Calculated properties

crystal  space group  theory  remark  electron effective mass m* [mₑ]
monoclinic La2YCu3O6  C2/m  DFT-r2SCAN  doubtful  0.75
tetragonal K2ZnO2  I4/mmm  DFT (LDA)  -  0.63
tetragonal Sr4SSe3  P4/mmm  GLLB-SC  doubtful  0.43
orthorhombic GaSc3InN5  Imm2  DFT-r2SCAN  doubtful  0.84
orthorhombic calcium trisulfide  Aea2  GLLB-SC  -  0.77
orthorhombic CsCaCuSe2  Cmme  DFT-PBEsol  -  0.64
rhombohedral Pb2TeBr2  R-3m  r²SCAN+rVV10  -  0.24
tetragonal KAlSiO4  I-4  r²SCAN+D4  -  0.51
monoclinic Al4NPAs2  Pm  DFT-HSE06  -  0.19
monoclinic Cd4Se2STe  Pm  DFT-r2SCAN  -  0.11
tetragonal LiBa2CuO4  P4/mmm  PBEsol+U  doubtful  1.36
monoclinic BaAgBiSe3  P21/m  DFT-PBEsol  -  0.27
triclinic Li2ZnCdIn2Se6  P1  sX-LDA  -  0.17
rhombohedral K2LiSb  R3m  optB88-vdW  -  0.15
tetragonal AuBSe2  I-42d  DFT-r2SCAN  -  0.10
cubic strontium hexafluorozirconate  Fm-3m  DFT-PBEsol  doubtful  3.11